compound & space group & case & functional & remark & result \\
\hline
ordered In$_{0.75}$Al$_{0.25}$As & P-43m & point defect P$_{\mathrm{Al}}$, chemically ordered alloy & HSE & spin-orbit coupling matters here, and is left out; a charge may not be stable & charge-state transition level (+2/+1) referenced to the VBM 0.71 eV; charge-state transition level (+2/+1) under the CBM 0.33 eV; charge-state transition level (+1/0) referenced to the VBM 0.92 eV; charge-state transition level (+1/0) under the CBM 0.12 eV \\
gaseous [GaH2(NH2)]2 & - & - & PBE0-D3(BJ) & - & molecular dipole 0.01 D; HOMO level -7.83 eV; calculated H-L gap 7.27 eV; ZPE 220.5 kJ/mol; standard absolute molar entropy, 298 K 338 J/(mol K); harmonic wavenumber of the most intense infrared absorption 1974 cm-1 \\